The band of the skeletal bend at CH bonded to two C (mixed with the C-C stretch of CH bonded to two C; 2 modes per cell) at the reacting site after the step Si-H* + SiPh(OMe)3 → Si-SiPh(OMe)2* + MeOH on Si(100)-(2×1):H with one H bonded to each Si of every dimer (slab model with a cell area of 1.2 nm²) was studied in r2SCAN+rVV10 (remark: not checked against measurements; the product may have lower forms), where its out-of-plane IR intensity per cell equals 0.1 km/mol.

Within r2SCAN+rVV10, the band of the symmetric Hf-Cl stretch of Cl bonded to Hf (one mode per cell) at the reacting site after the step HfCl4 → HfCl3* + Cl* on bare monoclinic WO3(001) (1.1 nm² cell) (remark: not checked against measurements; the product may have lower forms; less sure, as it couples to atoms that were held) is found to have an out-of-plane IR intensity per cell of 23 km/mol.